DFT results

Crystal; Space group; Theory; Result
ordered Cs0.75Rb0.25Au; Pmmm; r2SCAN shifted to the HSE06 gap; "static refractive index n(0) 2.48; ion-clamped dielectric constant 6.17; index of refraction n for 589 nm light 3.05; static electronic birefringence 0.006; birefringence value (Δn) at λ = 589 nm 0.034; photon energy at which the direct absorption coefficient reaches 1 μm⁻¹ 1.72 eV"
Mg2Rh4SnGe; P4/mmm; r²SCAN; "interband part of Im ε(ω) at a photon energy of 0.5 eV 20; interband part of Im ε(ω) at a photon energy of 0.75 eV 25; interband part of Im ε(ω) at a photon energy of 1 eV 23; interband part of Im ε(ω) at a photon energy of 1.25 eV 21; interband part of Im ε(ω) at a photon energy of 1.5 eV 18; interband part of Im ε(ω) at a photon energy of 2 eV 15"
Cu2Zn4Al; Cmmm; r²SCAN; enthalpy of formation -0.06 eV/atom
LiSr4Si4N8F; P4nc; r2SCAN+SOC; "valence-band spin splitting 0.00 meV; conduction-band spin splitting 0.00 meV"
La6As5; C2/m; r2SCAN+rVV10; C46 15.8 GPa
ScPd; Cmcm; r²SCAN; "Re εr at 633 nm wavelength -4.0; dielectric loss factor ε″ at 633 nm wavelength 16"
SrCoP; P4/nmm; r2SCAN+rVV10; mean atomic volume 21.6 A^3/atom
Sr2Cu3InSn4; P-4m2; r²SCAN; "unscreened plasma frequency 4.42 eV; √⟨v_F²⟩ 7.64 ×10⁵ m/s; ρ·λ 20.5 ×10⁻¹⁶ Ω m²; lowest plasma frequency ωp 2.19 eV; maximum Drude plasma frequency 5.19 eV; ρλ along the most favorable axis 15.3 ×10⁻¹⁶ Ω m²"